Compound & System & Method & Result \\
\hline
gaseous Zn(dmae) & name: (2-dimethylaminoethoxo)zinc & ωB97X-D3(BJ) & distance between Zn and O 1.878 Å; distance between Zn and N 2.225 Å; angle between the Zn–N and Zn–O bonds 86 ° \\
intermediate in the aqueous cleavage of the Zn-O bond of Zn(OH)(H2O)2-OSn(OH)3 (a cluster model of an oxide of In, Ga, Zn or Sn, such as IGZO or ITO) by HF & 3 further explicit waters, etchant at 1 mol/L, a path on which the metal first binds the new group; at this point: with the bond whole and a new group other than water on the metal & B3LYP-D4/C-PCM & zinc–oxygen separation along the bond to the leaving group 1.997 Å; interatomic distance between Zn and F in the new bond 1.873 Å; angle between the newly formed bond and the leaving-group bond 121 ° \\
intermediate in the aqueous cleavage of the Zn-O bond of Zn(OH)(H2O)2-OZn(OH)(H2O)2 (a cluster model of an oxide of In, Ga, Zn or Sn, such as IGZO or ITO) by HCl & 3 further explicit waters, etchant at 1 mol/L, its parts already together, a path on which the metal first binds the new group; at this point: with the bond whole and a new group other than water on the metal & B3LYP-D4/C-PCM & zinc–oxygen separation along the bond to the leaving group 1.990 Å; interatomic distance between Zn and Cl in the new bond 2.266 Å; angle between the newly formed bond and the leaving-group bond 116 ° \\